ωB97M(2)//PBE0-D3(BJ) run on gas-phase reaction ScCp2(iPr) → ScCp2 + iPr (remark: not checked against measurements) finished: bond dissociation enthalpy at 298 K = 239.2 kJ mol⁻¹
vdW-DF2 run on BuSH adsorbed on bare W(110), coverage 0.88 per nm², reacted: split into C4H9S (on W) and H (on W), 1 S-H bond opened (remark: the same calculation in r2SCAN+rVV10 missed its lab check; other products may be lower) finished: energy of reactive adsorption from the gas phase, negative for exothermic adsorption = -2.49 eV
rev-vdW-DF2//r2SCAN+rVV10 run on non-crystalline TiO₂ with 4.1 surface OH groups per square nanometer, reaction [C2H3O2]* + Hf(NMe2)4 → NMe2* + [C2H3O2]Hf(NMe2)3* (Hf(NMe2)4 = tetrakis(dimethylamido)hafnium) at a full inhibitor layer of acetic acid (bound by AcOH + OH* → C2H3O2* + H2O; 4.1 per nm²), 1.46 nm² supercell (remark: not checked against measurements; a higher saddle may lie on the way; an unconfirmed saddle; one patch of a glass that a learned potential made) finished: apparent barrier (transition state vs. separated reactants) = -0.06 eV, activation barrier from the adsorbed state = 0.72 eV
r2SCAN+rVV10 on rev-vdW-DF2 geometries run on bare Cu(111) surface, ordered monolayer of the thiol C12H26S (R-SH → RS* + ½ H2, R = dodecyl), 4.55 molecules/nm², 1 per cell (remark: this kind of calculation missed its lab check; without the metal adatoms that real thiolates bind; such changes were mostly too negative) finished: overlayer-induced change in work function ΔW = -1.12 eV
RPBE//rev-vdW-DF2 run on elementary step Al(CH₃CH(CH₂)CH₃)I2* → I* + Al(CH₃CH(CH₂)CH₃)I* on the Al termination of Al₃Ti(110) (remark: this method puts whole depositions too far uphill; an adsorbate has partly split) finished: reaction energy with each species adsorbed separately = -0.17 eV
PBE0-D3(BJ) on r2SCAN+rVV10 geometries run on borophosphosilicate glass with three B and two P to 14 Si (modelled as Si28B6P4O75), reaction B-O + HF → B-F + H-O of one molecule with one B-O bond, at one 1.36 Å bond picked for a low transition state, with the attacked B bonded to 3 O, and the leaving O to 1 B and 1 Si at an angle of 139° to the bond (remark: the same calculation in r2SCAN+rVV10 missed its lab check on reaction energies; the glass is a bond-switching model; the attacked bond doesn't fully break) finished: overall reaction energy from the free gas molecule and guest-free glass to the product (negative if downhill) = -0.21 eV
ωB97X-D3(BJ) run on transition state in the vapor-phase reaction of Si(CH₃)₃(OCH₃) and Si(OH)(CH₃)(OSiH₃)₂ (product Si(CH₃)(OSiH₃)₂(OSi(CH₃)₃), byproduct CH₃OH), singlet path; second reactant: a molecular model of a silanol beside a methyl; surface modeled: a low-k organosilicate finished: absolute value of the imaginary frequency = 260 1/cm, Hirshfeld charge of the first reactant fragment = 0.17 e
a collision-limit estimate on r2SCAN-D4//PBE0-D3(BJ) run on the gas-phase reaction Ca(dmap)2 → Ca(dmap) + dmap, dmap: 1-dimethylamino-2-propoxo (remark: not checked against measurements) finished: log10 of the upper limit to the high-pressure-limit rate constant (s⁻¹) at 200 °C = -25.7, log10 of the upper limit to the high-pressure-limit rate constant (s⁻¹) at 300 °C = -17.7, log10 of the upper limit to the high-pressure-limit rate constant (s⁻¹) at 400 °C = -12.0
ωB97M-V/SMD//B3LYP-D4 run on aqueous cleavage of the Si-H bond of SiH(SiH3)2-H (a cluster model of silicon) by two HF, 3 additional explicit water molecules, 1 M preassociated etchant, associative pathway (remark: this method missed its lab check) finished: free energy of the pre-reaction complex with respect to the isolated reactants at 25 °C = 31.5 kJ mol⁻¹, ΔG(separated reactants → TS1) for Si-F formation with 4 H transfers at 25 °C = 92.5 kJ mol⁻¹, ΔG_IM relative to the sum of the isolated reactants (adduct intermediate, T = 25 °C) = 92.0 kJ mol⁻¹, G(product complex) − G(separated reactants) at 25 °C = -27.5 kJ mol⁻¹
DFT-r2SCAN run on CoSi₂ in Fm-3m, freestanding 2.97 nm (111) film, 29 atomic planes thick, silicon outermost on each side, initially 1.53 Å from the silicon plane beneath, conduction along [10-1] at 300 K, decomposed by atomic-sphere weights finished: fraction of the ballistic conductance carried by layer 19 from the top (Si) = 1.1 %, fraction of the ballistic conductance carried by layer 20 from the top (Si) = 1.1 %, fraction of the ballistic conductance carried by layer 21 from the top (Co) = 8.7 %, fraction of the ballistic conductance carried by layer 22 from the top (Si) = 1.2 %, fraction of the ballistic conductance carried by layer 23 from the top (Si) = 1.1 %, fraction of the ballistic conductance carried by layer 24 from the top (Co) = 8.0 %
DD-r2SCAN run on sinoite (Si₂N₂O), P_Si defect, lowest-energy structure taken separately for each charge (remark: not checked against measurements) finished: relaxation volume of the defect with charge -1, electron chemical potential at the VBM = 6.8 Å³, defect relaxation volume in charge state -1 at E_F = E_CBM = -3.3 Å³, dE_f/dε_∥ ((001) biaxial strain, tension positive, charge state -1, E_F = E_VBM) = -152 meV/%, strain derivative of the defect formation energy under uniaxial tension along [100], charge state -1, Fermi level at the VBM = -25 meV/%
RPBE on r2SCAN geometries run on Ta₄N₃ in I4/mmm, Cu_N defect, ordered alloy, lowest of the nonequivalent sites, rich conditions capped by the pure elements or the onset of spontaneous vacancies, other compounds excluded (remark: not checked against measurements) finished: dissolution energy of Cu from bulk Cu (Ta-rich) = 3.62 eV, dissolution energy of Cu from bulk Cu (N-rich) = 3.73 eV
PBEsol on rescaled r2SCAN geometries (VASP) run on Ge in P63/mmc, Pb on Ge's site at the I3 (T2) stacking fault on (0001), charge 0, relative to its site in the bulk (remark: not checked against measurements) finished: site energy at 1.2 Å from the fault center (hexagonal stacking) = -0.002 eV, relative energy of the site with local cubic stacking at a distance of 2.1 Å from the middle of the fault = 0.036 eV
ωB97M-V/SMD//B3LYP-D4 with no outer waters run on aqueous [CoF(H2O)5]²⁺, octahedral, singlet finished: Co-F bond order (Wiberg) = 0.47, lowest Co–OH2 Wiberg bond index = 0.30, largest Co–water Wiberg bond order = 0.36
DD-RSH-CAM run on GaInZnO₄ in R3m, La_Zn defect (remark: a further charge may be stable; this method missed its lab check) finished: highest thermodynamically stable charge state = 1 e, lowest value of q among the stable charge states = 0.00 e
r2SCAN+rVV10 run on amorphous Al₂O₃ with 7.2 F atoms/nm², O atom (bonded to H and C; donating an H bond to F) of intact adsorbed HCOOH, surface coverage 0.90 nm⁻² (remark: one small patch, and a learned potential made the glass; the surface is metastable, as it has a lower form) finished: O-H bond distance = 1.00 Å, O-C bond distance = 1.28 Å, r(H···F) as hydrogen-bond donor = 1.65 Å, height relative to the topmost heavy atom of the surface before adsorption = 1.0 Å